Calculated properties

[RPBE//rev-vdW-DF2] reaction of a surface-bound acac ligand with one O adatom yielding surface-bound CH₃C(O)CHC(CH₂)O and OH on the (111) face of Ni, acac: acetylacetonate (remark: no saddle was found on the path): activation energy along the proposed path, from separately adsorbed reactants = 0.95 eV
[HSE06//r2SCAN+rVV10] HF/In₂O₃(111) (bixbyite phase, coverage 6.8 nm⁻², clean starting surface), removal of one surface atom as InF3(g), lateral cell area of 1.78 nm² (remark: not checked against measurements; a rebuilt layer, which a real surface needn't reach; an upper bound): lowest-energy removal cost among the sites examined, any ligands taken off the surface = 4.00 eV